Calculations on Tc on Zn's site in zincite (ZnO) (charge +3, spin 1, about C3v symmetry, nucleus: Zn with 4 O at 1.95 to 2.09 Å, 3.45 Å from the atom with the most spin, mean of 3 alike) with r²SCAN on HSE06 geometries (remark: the isotropic part lacks core polarization) yield a ⁶⁷Zn isotropic hyperfine interaction A<sub>iso</sub> of 4.21 MHz and a ⁶⁷Zn anisotropic hyperfine constant b (A∥ = a + 2b) of 0.46 MHz.